Simulation summary

| Crystal | Case | Functional | Remark | Relative energy (wurtzite phase = 0) [meV per formula unit] |
|---|---|---|---|---|
| Mg-Nb co-doped h-BN-like GaN (8.33% Mg, 4.17% Nb of cation sites), constrained to be planar | fully relaxed, single Ga42Mg4Nb2N48 SQS | DFT-r2SCAN | not checked against measurements | 396.2 |
| layered hexagonal (held flat) GaN with Dy on 25% of the cation sites | stress-free, one quasi-random Ga36Dy12N48 cell | HSE06 on r2SCAN+rVV10 geometries | not checked against measurements | 326.1 |
| rock salt-type GaN:B (2.08% of cations) | fully relaxed, single Ga47BN48 SQS | DFT-r2SCAN | the same calculation in r2SCAN+rVV10 missed its lab check | 938.2 |
| zb-GaN:Sr,Ti with Sr on 12.5% and Ti on 12.5% of cation sites | fully relaxed, single Ga36Sr6Ti6N48 SQS | DFT-PBEsol | not checked against measurements; sensitive to the k-mesh or electronic state | 20.4 |
| zinc-doped cubic rocksalt Al0.75Sc0.25N (6.25% of cation sites) with a compensating nitrogen deficiency of 2.08% of the N sites | fully relaxed, single Al33Sc12Zn3N47 SQS | r2SCAN+rVV10 | this method missed its lab check | 148.6 |
| layered hexagonal AlN doped with 29.2 cat% Sc, held flat | fully relaxed, single Al34Sc14N48 SQS | DFT-r2SCAN | not checked against measurements | 107.5 |
| rock salt-type GaN:Yb (16.7% of cations) | fully relaxed, single Ga40Yb8N48 SQS | r2SCAN+rVV10 | this method missed its lab check | 631.0 |
| zinc-blende phase of Al0.67Sc0.33N in which magnesium substitutes for 2.08% of the cations and oxygen for 2.08% of the anions | fully relaxed, single Al31Sc16MgN47O SQS | DFT-r2SCAN | not checked against measurements | 106.3 |
| h-BN-like bulk Al0.67Sc0.33N (layers kept flat) with 12.5% of the cations replaced by Be and 4.17% of the N atoms removed for charge compensation | fully relaxed, single Al26Sc16Be6N46 SQS | HSE06 on r2SCAN+rVV10 geometries | not checked against measurements | 105.6 |
| zb-Ga0.75Sc0.25N:B with B on 8.33% of cation sites | fully relaxed, single Ga32Sc12B4N48 SQS | DFT-r2SCAN | not checked against measurements | 50.6 |
| zb-GaN:Zn,Si with Zn on 16.7% and Si on 16.7% of cation sites | fully relaxed, single Ga32Zn8Si8N48 SQS | DFT (LDA) | not checked against measurements | -19.8 |
| layered hexagonal AlN doped with 16.7 cat% Cr, held flat | fully relaxed, single Al40Cr8N48 SQS | HSE06 on r2SCAN+rVV10 geometries | not checked against measurements; an electronic state is unsure | 82.4 |
| Ca-Zr co-doped h-BN-like AlN (4.17% Ca, 4.17% Zr of cation sites), constrained to be planar | fully relaxed, single Al44Ca2Zr2N48 SQS | r2SCAN+rVV10 | not checked against measurements | 198.7 |
| zinc-doped cubic rocksalt GaN (6.25% of cation sites) with a compensating nitrogen deficiency of 2.08% of the N sites | fully relaxed, single Ga45Zn3N47 SQS | DFT-PBEsol | the same calculation in r2SCAN+rVV10 missed its lab check | 773.7 |
| layered hexagonal ZnO doped with 33.3 cat% Mg, held flat | fully relaxed, single Zn32Mg16O48 SQS | r2SCAN+rVV10 | not checked against measurements | 42.2 |
| cubic (zinc blende) Al0.67Sc0.33N with 12.5 cation% substitutional Ca and compensating N vacancies (4.17% of N sites) | fully relaxed, single Al26Sc16Ca6N46 SQS | HSE06 on r2SCAN+rVV10 geometries | not checked against measurements | 156.7 |
| rock salt-type GaN:Y (4.17% of cations) | fully relaxed, single Ga46Y2N48 SQS | DFT-r2SCAN | the same calculation in r2SCAN+rVV10 missed its lab check | 873.6 |
| zinc blende AlN with Ca on 25% of the cation sites and Zr on 25% of the cation sites | stress-free, one quasi-random Al24Ca12Zr12N48 cell | DFT (LDA) | not checked against measurements | 144.1 |
| B1-phase GaN with Zn occupying 4.17% and Zr occupying 4.17% of cation sites | fully relaxed, single Ga44Zn2Zr2N48 SQS | DFT-r2SCAN | the same calculation in r2SCAN+rVV10 missed its lab check | 851.4 |
| zinc blende AlN with Be on 8.33% of the cation sites and O on 8.33% of the anion sites | stress-free, one quasi-random Al44Be4N44O4 cell | r2SCAN+rVV10 | not checked against measurements | 43.6 |
| B1-phase AlN with Ca occupying 12.5% and Si occupying 12.5% of cation sites | fully relaxed, single Al36Ca6Si6N48 SQS | HSE06 on r2SCAN+rVV10 geometries | the same calculation in r2SCAN+rVV10 missed its lab check | 412.3 |
| rock salt-type AlN:Y (16.7% of cations) | fully relaxed, single Al40Y8N48 SQS | DFT-r2SCAN | the same calculation in r2SCAN+rVV10 missed its lab check | 311.1 |
| layered hexagonal (held flat) Ga0.75Sc0.25N with Y on 16.7% of the cation sites | stress-free, one quasi-random Ga28Sc12Y8N48 cell | HSE06 on r2SCAN+rVV10 geometries | not checked against measurements | 170.2 |
| zinc blende Al0.67Sc0.33N with Ge on 6.25% of the cation sites and compensating vacancies on 2.08% of the cation sites | stress-free, one quasi-random Al28Sc16Ge3N48 cell | DFT-r2SCAN | not checked against measurements | 99.8 |
| layered hexagonal (held flat) AlN with Zr on 6.25% of the cation sites and compensating vacancies on 2.08% of the cation sites | stress-free, one quasi-random Al44Zr3N48 cell | DFT (LDA) | not checked against measurements | 118.9 |
| rock salt-type Ga0.75Sc0.25N:Gd (4.17% of cations) | fully relaxed, single Ga34Sc12Gd2N48 SQS | r2SCAN+rVV10 | this method missed its lab check | 459.2 |
| zb-AlN:Zn,V with Zn on 33.3% and V on 16.7% of cation sites | fully relaxed, single Al24Zn16V8N48 SQS | r2SCAN+rVV10 | not checked against measurements | 8.6 |
| Ca-Ta co-doped h-BN-like GaN (25% Ca, 12.5% Ta of cation sites), constrained to be planar | fully relaxed, single Ga30Ca12Ta6N48 SQS | DFT-r2SCAN | not checked against measurements | 230.0 |
| layered hexagonal Ga0.75Sc0.25N doped with 4.17 cat% La, held flat | fully relaxed, single Ga34Sc12La2N48 SQS | DFT (LDA) | not checked against measurements | 246.9 |
| rock salt GaN | relaxed lattice, no epitaxial constraint | r2SCAN+rVV10 | this method missed its lab check | 891.3 |
| zinc blende AlN with Y on 25% of the cation sites | stress-free, one quasi-random Al36Y12N48 cell | HSE06 on r2SCAN+rVV10 geometries | not checked against measurements | 122.4 |
| zinc blende AlN with B on 16.7% of the cation sites | stress-free, one quasi-random Al40B8N48 cell | DFT-PBEsol | not checked against measurements | 26.8 |